Simulation summary

Crystal & Space group & Theory & Result \\
\hline
Na4LiBi5 & P4/mmm & r2SCAN+rVV10 & resistivity times mean free path along worst axis 63.7 ×10⁻¹⁶ Ω m² \\
ZnMgTe2 & Cm & r2SCAN+rVV10 shifted to the HSE06 gap & calculated onset above band gap 0.06 eV; onset of direct absorption at 10 per μm 3.50 eV; direct absorption at 589 nm 0.00 per μm; efficiency of an ideal solar cell 0.5 μm thick by direct absorption 10.5 % \\